Hf-site Ti (next to 2 S and 4 Se) in a sheet of Hf2Zr3S7Se3 (substitution level 1/4) was studied in HSE12s, where its calculated widest gap near the Fermi level equals 1.472 eV and its calculated gap between filled and empty levels equals 1.472 eV.

Within r²SCAN, O substituting for N (site 3 of 3) in Sc3Al2N5 (space group R-3m) (1 in 20) is found to have a calculated widest gap near the Fermi level of 0.977 eV and a calculated gap between filled and empty levels of 0.000 eV.

Within HSE06, Si-site B in monoclinic Cu2ZnSiSe2Te2 (space group C2, No. 5) (substitution level 1/4) (remark: doubtful: the k-mesh, or the interpolation on it, may be too coarse) is found to have a calculated widest gap near the Fermi level of 1.339 eV.

Ni-site Bi in rhombohedral HNiOF (space group R3m, No. 160) (substitution level 1/7) was studied in r²SCAN, where its calculated widest gap near the Fermi level equals 2.503 eV and its calculated gap between filled and empty levels equals 0.041 eV.